α-cristobalite SiO2 was studied in PBE, where its ΔE (vs. C2 phase) equals -38.19 meV/atom.